crystal & case & theory & remark & result \\
\hline
amorphous Ga2O3 & O atom (neighbours Ga at 1.90 Å (which has 4 O), Ga at 1.93 Å (5 O), Ga at 1.93 Å (4 O)), defect-free, quenched sample 2, 1 eV broadening, energy scale calibrated to ZnO's measured peak & r2SCAN with a full core hole & not checked against measurements; a learned potential made the glass & peak cross-section of the O K-edge absorption (1st of 4 peaks) 1.43 Mb; peak cross-section of the O K-edge absorption (2nd of 4 peaks) 1.12 Mb; peak cross-section of the O K-edge absorption (3rd of 4 peaks) 0.79 Mb; peak cross-section of the O K-edge absorption (4th of 4 peaks) 0.40 Mb \\
amorphous In-Ga-Zn oxide (In:Ga:Zn = 2:1:1) & O atom (neighbours Ga at 1.92 Å (which has 4 O), In at 2.11 Å (5 O), In at 2.25 Å (6 O), In at 2.45 Å (5 O)), defect-free, quenched sample 3, 1 eV broadening, energy scale calibrated to ZnO's measured peak & r2SCAN with half a core hole & not checked against measurements; a learned potential made the glass & peak cross-section of the O K-edge absorption (1st of 4 peaks) 1.23 Mb; peak cross-section of the O K-edge absorption (2nd of 4 peaks) 1.02 Mb; peak cross-section of the O K-edge absorption (3rd of 4 peaks) 0.81 Mb; peak cross-section of the O K-edge absorption (4th of 4 peaks) 0.63 Mb \\
a-InGaZnO4 (cooling rate 3 K/ps) & O atom (neighbours Ga at 1.88 Å (which has 4 O), Ga at 1.92 Å (3 O), Zn at 1.98 Å (4 O), Zn at 2.19 Å (4 O); 2.12 Å from the defect) at an O vacancy (charge 0; the missing O was bonded to 1 In, 1 Ga and 1 Zn; nearest metals Ga at 1.5 Å, Zn at 1.8 Å, In at 1.8 Å, In at 3.4 Å and Zn at 3.4 Å), broadening = 1 eV, energy calibrated to expt. ZnO peak & r2SCAN with half a core hole & not checked against measurements; a learned potential made the glass & peak cross-section of the O K-edge absorption (1st of 2 peaks) 1.25 Mb; peak cross-section of the O K-edge absorption (2nd of 2 peaks) 0.99 Mb \\
a-In–Ga–Zn–O with cation ratio In:Ga:Zn = 3:1:2 & O atom (neighbours In at 2.04 Å (which has 5 O), In at 2.07 Å (5 O), In at 2.08 Å (5 O)), quenched sample no. 3, free of defects, convolved with a 1 eV broadening function, energies calibrated on the observed peak of ZnO & r2SCAN with a full core hole & not checked against measurements; a learned potential made the glass & peak cross-section of the O K-edge absorption (1st of 3 peaks) 0.96 Mb; peak cross-section of the O K-edge absorption (2nd of 3 peaks) 0.69 Mb; peak cross-section of the O K-edge absorption (3rd of 3 peaks) 0.45 Mb \\
In2O3 with an amorphous structure & mean spectrum of 8 random O atoms, quenched sample no. 1, free of defects, convolved with a 1 eV broadening function, energies calibrated on the observed peak of ZnO & LAK with a full core hole on r2SCAN geometries & not checked against measurements; a learned potential made the glass & peak cross-section of the O K-edge absorption (1st of 2 peaks) 1.02 Mb; peak cross-section of the O K-edge absorption (2nd of 2 peaks) 0.70 Mb \\
a-In–Ga–Zn–O with cation ratio In:Ga:Zn = 5:1:3 & O atom (neighbours In at 2.03 Å (which has 6 O), In at 2.08 Å (6 O), Zn at 2.11 Å (5 O), In at 2.27 Å (6 O)), quenched sample no. 2, free of defects, convolved with a 1 eV broadening function, energies calibrated on the observed peak of ZnO & r2SCAN with a full core hole & not checked against measurements; a learned potential made the glass & peak cross-section of the O K-edge absorption (1st of 4 peaks) 1.08 Mb; peak cross-section of the O K-edge absorption (2nd of 4 peaks) 0.75 Mb; peak cross-section of the O K-edge absorption (3rd of 4 peaks) 0.60 Mb; peak cross-section of the O K-edge absorption (4th of 4 peaks) 0.60 Mb \\
amorphous In-Ga-Zn oxide (In:Ga:Zn = 1:2:1) & O atom (neighbours Ga at 1.88 Å (which has 4 O), Zn at 2.01 Å (4 O), In at 2.16 Å (5 O), In at 2.49 Å (7 O)), defect-free, quenched sample 2, 1 eV broadening, energy scale calibrated to ZnO's measured peak & LAK with a full core hole on r2SCAN geometries & not checked against measurements; a learned potential made the glass & peak cross-section of the O K-edge absorption (1st of 2 peaks) 1.31 Mb; peak cross-section of the O K-edge absorption (2nd of 2 peaks) 0.34 Mb \\
a-In–Ga–Zn–O with cation ratio In:Ga:Zn = 4:2:3 & O atom (neighbours Ga at 1.85 Å (which has 4 O), Zn at 1.91 Å (4 O), In at 2.14 Å (5 O)), quenched sample no. 3, free of defects, convolved with a 1 eV broadening function, energies calibrated on the observed peak of ZnO & LAK with a full core hole on r2SCAN geometries & not checked against measurements; a learned potential made the glass & peak cross-section of the O K-edge absorption (1st of 3 peaks) 0.96 Mb; peak cross-section of the O K-edge absorption (2nd of 3 peaks) 0.75 Mb; peak cross-section of the O K-edge absorption (3rd of 3 peaks) 0.61 Mb \\
amorphous In-Ga-Zn oxide (In:Ga:Zn = 1:1:2) & O atom (neighbours Ga at 1.80 Å (which has 4 O), Zn at 1.96 Å (4 O), Zn at 1.96 Å (4 O)), defect-free, quenched sample 2, 1 eV broadening, energy scale calibrated to ZnO's measured peak & r2SCAN with a full core hole & not checked against measurements; a learned potential made the glass & peak cross-section of the O K-edge absorption (1st of 3 peaks) 1.10 Mb; peak cross-section of the O K-edge absorption (2nd of 3 peaks) 0.99 Mb; peak cross-section of the O K-edge absorption (3rd of 3 peaks) 0.47 Mb \\
a-In–Ga–Zn–O with cation ratio In:Ga:Zn = 5:1:6 & O atom (neighbours Ga at 1.91 Å (which has 5 O), Zn at 1.94 Å (4 O), In at 2.08 Å (5 O)), quenched sample no. 2, free of defects, convolved with a 1 eV broadening function, energies calibrated on the observed peak of ZnO & r2SCAN with half a core hole & not checked against measurements; a learned potential made the glass & peak cross-section of the O K-edge absorption (1st of 3 peaks) 1.05 Mb; peak cross-section of the O K-edge absorption (2nd of 3 peaks) 1.00 Mb; peak cross-section of the O K-edge absorption (3rd of 3 peaks) 0.43 Mb \\
indium zinc oxide (amorphous, 1 In per 3 Zn) & O atom (of a hydroxyl; neighbours Zn at 1.98 Å (which has 4 O), In at 2.28 Å (5 O); H at 0.987 Å; 0.99 Å from the defect) at interstitial H (charge +1; as a hydroxyl; nearest metals Zn at 2.3 Å, In at 2.7 Å, Zn at 2.7 Å, Zn at 2.8 Å and In at 2.8 Å), broadening = 1 eV, energy calibrated to expt. ZnO peak & LAK with a full core hole on r2SCAN geometries & not checked against measurements; a learned potential made the glass & peak cross-section of the O K-edge absorption (1st of 2 peaks) 0.69 Mb; peak cross-section of the O K-edge absorption (2nd of 2 peaks) 1.48 Mb \\
indium zinc oxide (amorphous, 1 In per 1 Zn) & O atom (neighbours Zn at 2.00 Å (which has 4 O), Zn at 2.06 Å (5 O), In at 2.12 Å (6 O), In at 2.36 Å (6 O)), quenched sample no. 1, free of defects, convolved with a 1 eV broadening function, energies calibrated on the observed peak of ZnO & r2SCAN with a full core hole & not checked against measurements; a learned potential made the glass & peak cross-section of the O K-edge absorption (1st of 2 peaks) 1.20 Mb; peak cross-section of the O K-edge absorption (2nd of 2 peaks) 0.85 Mb \\
a-In–Ga–Zn–O with cation ratio In:Ga:Zn = 10:1:1 & O atom (neighbours In at 2.10 Å (which has 6 O), In at 2.19 Å (6 O), In at 2.26 Å (6 O), In at 2.37 Å (6 O)), quenched sample no. 1, free of defects, convolved with a 1 eV broadening function, energies calibrated on the observed peak of ZnO & r2SCAN with half a core hole & not checked against measurements; a learned potential made the glass & peak cross-section of the O K-edge absorption (1st of 2 peaks) 1.10 Mb; peak cross-section of the O K-edge absorption (2nd of 2 peaks) 1.13 Mb \\
amorphous In-Ga oxide (In:Ga = 1:1) & mean spectrum of 8 random O atoms, defect-free, quenched sample 2, 1 eV broadening, energy scale calibrated to ZnO's measured peak & r2SCAN with a full core hole & not checked against measurements; a learned potential made the glass & peak cross-section of the O K-edge absorption (1st of 2 peaks) 0.90 Mb; peak cross-section of the O K-edge absorption (2nd of 2 peaks) 0.84 Mb \\
a-In–Ga–Zn–O with cation ratio In:Ga:Zn = 1:3:2 & O atom (neighbours Ga at 1.89 Å (which has 3 O), Zn at 1.98 Å (4 O), Zn at 2.06 Å (5 O), Zn at 2.08 Å (5 O); 2.72 Å from the defect) at an O vacancy (charge 0; the missing O was bonded to 3 Ga; nearest metals Ga at 1.4 Å, Ga at 1.6 Å, Ga at 3.3 Å, Zn at 3.3 Å and Zn at 3.3 Å), broadening = 1 eV, energy calibrated to expt. ZnO peak & LAK with a full core hole on r2SCAN geometries & not checked against measurements; a learned potential made the glass & peak cross-section of the O K-edge absorption (1st of 4 peaks) 0.77 Mb; peak cross-section of the O K-edge absorption (2nd of 4 peaks) 0.82 Mb; peak cross-section of the O K-edge absorption (3rd of 4 peaks) 0.89 Mb; peak cross-section of the O K-edge absorption (4th of 4 peaks) 0.47 Mb \\
a-In–Ga–Zn–O with cation ratio In:Ga:Zn = 2:2:1 & O atom (neighbours Ga at 1.86 Å (which has 4 O), Zn at 2.01 Å (4 O), In at 2.11 Å (6 O)), quenched sample no. 2, free of defects, convolved with a 1 eV broadening function, energies calibrated on the observed peak of ZnO & r2SCAN with a full core hole & not checked against measurements; a learned potential made the glass & peak cross-section of the O K-edge absorption (1st of 3 peaks) 1.00 Mb; peak cross-section of the O K-edge absorption (2nd of 3 peaks) 0.90 Mb; peak cross-section of the O K-edge absorption (3rd of 3 peaks) 0.74 Mb \\